Calculated properties

Crystal & Space group & Method & Atomic volume [A^3/atom] \\
\hline
Ba$_{2}$Bi$_{2}$OSe$_{4}$ & P2$_{1}$2$_{1}$2$_{1}$, No. 19 & r2SCAN+rVV10 & 29 \\
Nb$_{4}$P$_{3}$N & P6$_{3}$/mmc, No. 194 & r2SCAN+rVV10 & 14 \\